Computed values

trigonal tin oxide (SnO2) [P3221]; HSE06 hybrid DFT (remark: doubtful: it includes the strain energy of another functional's geometry); enthalpy of formation -1.36 eV atom⁻¹; vs experiment: SnO2 (rutile, P42/mnm): formation enthalpy = -138.8 kcal/mol
monoclinic PbCd4S3Se2 [C2/m]; PET-OMat-S (machine-learned potential); enthalpy of formation -0.50 eV atom⁻¹
orthorhombic silver silicide (Ag3Si) [Pmm2]; DFT (PBEsol); enthalpy of formation 0.13 eV atom⁻¹
trigonal vanadium palladium gold sulfide (V2PdAuS4) [P-3m1]; r2SCAN meta-GGA; enthalpy of formation -0.85 eV atom⁻¹
monoclinic rubidium aluminum sulfide (RbAlS2) [C2/c]; PET-MAD-S 1.6 (machine-learned potential); enthalpy of formation -1.55 eV atom⁻¹
tetragonal silver zinc gallium oxide (AgZn2GaO4) [I-42m]; DFT (PBEsol); enthalpy of formation -1.29 eV atom⁻¹
trigonal calcium tin selenide (CaSn2Se3) [P-3m1]; r2SCAN meta-GGA; enthalpy of formation -1.01 eV atom⁻¹
stannite-type CuZn2GaSe4; HSE06 hybrid DFT; enthalpy of formation -0.75 eV atom⁻¹
NbWTi2Si4 [Pmm2]; PET-MAD-S 1.6 (machine-learned potential); enthalpy of formation -0.30 eV atom⁻¹
monoclinic Ta2Nb4CN2 [C2]; BEEF-vdW (remark: doubtful: it includes the strain energy of another functional's geometry); enthalpy of formation -0.80 eV atom⁻¹
orthorhombic calcium magnesium selenide (CaMg2Se3) [Immm]; HSE06 hybrid DFT; enthalpy of formation -1.64 eV atom⁻¹
Mo2Ru2CN [Pm]; DFT-LDA; enthalpy of formation -0.14 eV atom⁻¹